Simulation summary

[TASK] regular C-C bond with added O near the interface of SiO2 on the polar faces of 4H-SiC (model 4), distance from interface 1 1.1 Å, within 4H-SiC, (0001) Si-face in contact with SiO₂ (remark: one site in one model; a metastable level in HSE06; the passivant doesn't stay bonded at the defect; the defect moves or rebonds away from this site; includes a wider rearrangement of the stack; the same calculation in HSE06 missed its lab check): ε(+2/+1) − E_VBM, 4H-SiC = 0.75 eV, ε(+1/0) − E_VBM, 4H-SiC = 0.32 eV